Computed values

AlInLi₂SeS₃ (P1) (+1.6% biaxial (001) strain at constant perpendicular cell length) was studied in DFT-HSE06, where its ⟨d_NN⟩ equals 2.366 Å, its shortest Li nearest-neighbour distance equals 2.467 Å and its longest Li–neighbour distance in the first coordination sphere equals 2.603 Å.

Within PBEsol+D3, Mg3CdS4 (Cmmm) is found to have an E_f of -1.3 eV per atom.

Zn2PbO4 (Fd-3m) was studied in AM05, where its average volume per atom equals 12 Å^3/atom.

Ag₂BaAs₂ (I4/mmm) was studied in r2SCAN-L, where its computed bandgap equals 0.0 eV.

Within PBEsol+DMFT, Ir₇Fe (Fm-3m) (at 20 GPa) (remark: not the ground state) is found to have a largest local d moment surviving at long times in the paramagnet of 1.005 Bohr magnetons, a maximum short-time (τ = 0) d-shell moment of 2.094 Bohr magnetons and a mass enhancement m*/m of 1.294.

AgLaSi (I4₁md) (+2.4% biaxial (001) strain at constant perpendicular cell length) was studied in DFT-PBEsol (remark: without LO-TO splitting), where its highest phonon wavenumber at q = 0 (without LO–TO splitting) equals 278 cm-1.

fluorite-type BaBr₂ was studied in r2SCAN+D3(BJ), where its largest normal-mode wavenumber at the simulation cell's Brillouin-zone center equals 122.5 cm-1.

Zn₄SSeTe₂ (Cm) was studied in DFT-PBEsol, where its CBM effective mass equals 0.10 m₀.

Within PET-OMat-S (machine-learned potential), RuMn₃ (Pm-3m) is found to have a G_H of 67.32 GPa, an isotropic Young's modulus in the Voigt–Reuss–Hill (VRH) scheme of 173.0 GPa, an elastic modulus C11 of 174.7 GPa, an elastic modulus C12 of 113.8 GPa, an elastic modulus C44 of 113.6 GPa and a Poisson's ratio (Hill) of 0.285.

Within DFT-PBEsol, Co6ZnGaSi4 (P6/mmm) is found to have a theoretical density of 6.612 g/cm³, a ⟨d_NN⟩ of 2.325 Å, an a-axis length of 4.900 Å, a cell length c of 7.258 Å and a ⟨d⟩ from the Si site to its 6 NNs of 2.301 Å.

Hf₅BN₄ (I4/m) (at 3 GPa) was studied in DFT-PBEsol, where its lowest zone-centre optic mode frequency (negative when imaginary) equals 130.7 cm-1.

Ca2Ga2In (Immm) was studied in DFT-PBEsol, where its E_f equals -0.4 eV per atom.